First-principles data

Task: estimate the LC-ωPBE result for a Si dangling bond (backed by one Ge, one O and one Si) near the interface of HfO2/SiO2 on Si0.75Ge0.25(001) strained to Si (0.6 Å into the Si0.75Ge0.25 from interface 1, the upper (001) face of Si0.75Ge0.25 against SiO2, total charge 0, reaction: Si• + H2 → Si-H + H) (remark: one path at one site in one model; the same calculation in HSE06 missed its lab check).
Answer: reaction energy from separated reactants to separated products 0.88 eV

Task: estimate the r2SCAN ΔSCF on HSE06 geometries result for an O atom (bonded to 3 Al at 1.76 to 1.90 Å; 2.6 Å from the defect's centre; 3.0 Å into the amorphous Al2O3 from the interface) at interstitial H (charge -1; 3.1 Å into the amorphous Al2O3 from the interface) in a stack of a-ZrO₂/a-Al₂O₃ stack (remark: atoms' shifts narrowly missed their lab check; one small model of the interface; includes a wider rearrangement of the stack; includes this model's interface dipole).
Answer: core-level O 1s binding-energy shift (relative to the mean line inside the amorphous ZrO2 without the defect) 0.74 eV

Task: estimate the LDA on r2SCAN+rVV10 geometries result for an unsupported 6-cation-layer Hf₀.₅Zr₀.₅O₂ (101) slab cleaved from the tetragonal P42/nmc phase (indexed on a 3.6 × 3.6 × 5.2 Å cell, Hf and Zr in alternate planes, bare, 2 Nd for Hf and 1 O vacancy per 45 Å² cell, dopants in the outermost cation layer) (remark: not checked against measurements; the doped film is only metastable).
Answer: solution energy (taking up hexagonal Nd2O3 and giving off monoclinic HfO2) -1.109 eV per Nd and change on doping in the vacuum-level step (face near the dopants minus far face) -0.30 eV

Task: estimate the HSE06 ΔSCF on r2SCAN+rVV10 geometries result for a surface Zr atom (bonded to 6 O, and to O of the adsorbate; 1.3 Å below the adsorbate-free surface's top heavy atom) beside intact adsorbed CO2 on ZrO₂(1̄11) (monoclinic, clean surface) (at a coverage of 0.75/nm²) (remark: its lab check passed, but had no case like this; less sure for a transition metal in a compound).
Answer: core-level Zr 3d5/2 binding-energy shift (relative to the substrate's own line) 0.10 eV

Task: estimate the HISS result for a V_N–H complex near the Al₂O₃/Al₀.₂₅Ga₀.₇₅N(0001) interface (at a depth of 1.5 Å in Al₀.₂₅Ga₀.₇₅N, measured from interface 1 between its Ga face (0001) and Al₂O₃) (remark: one site in one model; shallow levels aren't counted; the passivant doesn't stay bonded at the defect; includes a wider rearrangement of the stack; its depth differs with its charge).
Answer: stable charge with the Fermi level at the VBM of Al0.25Ga0.75N 4 e and stable charge with the Fermi level at the CBM of Al0.25Ga0.75N -2 e

Q: What does rev-vdW-DF2 give for the band of the C-C stretch of CH bonded to two C and Ru (mixed with the bend of CH bonded to two C and Ru; scissor of CH2 bonded to C and Ru; one mode per cell) at the reacting site after the step O-H* + Ru(EtCp)(dmpd) → O-Ru(dmpd)* + EtCpH (dmpd = 2,4-dimethylpentadienyl) on α-cristobalite SiO₂(101) with a single-silanol density of 4.9 nm⁻² (simulation cell of 1.6 nm²) (remark: such values missed their lab check in r2SCAN+rVV10; the product may have lower forms)?
A: The harmonic wavenumber is 1469 cm-1.

Task: estimate the r2SCAN with half a core hole result for an O atom (neighbours Ga at 1.88 Å (which has 4 O), In at 2.13 Å (5 O), In at 2.17 Å (6 O); 2.78 Å from the defect) at an O vacancy (charge +2; the missing O was bonded to 2 In, 1 Ga and 1 Zn; nearest metals In at 2.0 Å, Zn at 2.0 Å, In at 2.4 Å, Ga at 2.6 Å and Ga at 3.6 Å) in amorphous In-Ga-Zn oxide (In:Ga:Zn = 2:3:1) (1 eV broadening, energy scale calibrated to ZnO's measured peak) (remark: not checked against measurements; a learned potential made the glass).
Answer: peak cross-section of the O K-edge absorption (1st of 4 peaks) 0.84 Mb, peak cross-section of the O K-edge absorption (2nd of 4 peaks) 0.91 Mb, peak cross-section of the O K-edge absorption (3rd of 4 peaks) 0.96 Mb and peak cross-section of the O K-edge absorption (4th of 4 peaks) 0.81 Mb

Q: What does ωB97M-V/SMD//B3LYP-D4 give for the intermediate in the aqueous cleavage of the Ti-O bond of Ti(OH)2F-OTi(OH)3 (a cluster model of TiO2) by HCl (3 further explicit waters, etchant at 1 mol/L, its parts already together, a path on which the metal first binds the new group; at this point: with the bond whole and a new group other than water on the metal)?
A: The Ti-O Wiberg bond order (bond to the leaving group) is 0.48, the intrinsic atomic orbital charge on the central Ti is 1.36 e, the intrinsic atomic orbital charge on the leaving O is -0.80 e and the Ti-Cl Wiberg bond order (new bond) is 0.63.

Q: What does rev-vdW-DF2 give for H₂O* → OH* + H* on acac-precovered Mo(110) (2.3 acac/nm²) (1.75 nm² cell, acac: acetylacetonate) (remark: this method missed its lab check on clean surfaces' barriers; the layer rearranges into a lower form than its reference; the layer has a lower arrangement that the search missed; the barrier may be too high, as the path starts above the reactants' lowest state)?
A: The reverse activation barrier from the separately adsorbed products is 1.76 eV.

Q: What does LAK on r2SCAN geometries give for an O atom (neighbours Zn at 2.03 Å (which has 3 O), In at 2.15 Å (5 O), Zn at 2.16 Å (4 O), In at 2.26 Å (5 O); 2.55 Å from the defect) at an O vacancy holding one H (charge -1; as H on metal; the missing O was bonded to 1 In and 3 Zn; nearest metals Zn at 1.7 Å, Zn at 1.9 Å, In at 2.0 Å, Zn at 2.1 Å and Zn at 3.3 Å) in a-InGaZnO (In:Ga:Zn = 3:1:2) (remark: such values missed their lab check; a learned potential made the glass; it may ionize in a larger cell; metals trap two of the electrons, and in HSE06 such forms are almost never as stable as charge +1)?
A: The quadrupole coupling C_Q of ¹⁷O is 4.48 MHz and the field-gradient asymmetry η is 0.23.

Task: estimate the optB88-vdW on rev-vdW-DF2 geometries result for an ordered monolayer of the thiol C6H6S (R-SH → RS* + ½ H2, R = phenyl) on (110) face of bare copper (4.46 molecules/nm², 2 per cell) (remark: this kind of calculation missed its lab check; without the metal adatoms that real thiolates bind; such changes were mostly too negative; noisy by about 0.05 eV; a thicker slab binds a little more weakly).
Answer: change in work function on coating -0.65 eV

Task: estimate the HSE06 hybrid DFT result for the point defect Siᵢ in 3C-SiC (F4̄3m, no. 216) (3C polytype, charge +2, spin 1, about C3v symmetry, nucleus: C with 4 Si at 1.82 to 1.90 Å, 3.66 Å from the atom with the most spin, mean of 9 alike) (remark: the ground state is unsure; the cell is far too small for this state).
Answer: isotropic ¹³C hyperfine coupling a 12.6 MHz, axial ¹³C hyperfine coupling b (A∥ = a + 2b) 0.06 MHz, net spin on the atom (in its Voronoi cell) 0.007 electrons, net s spin on the atom (in its PAW sphere) 0.003 electrons and net p spin on the atom (in its PAW sphere) -0.002 electrons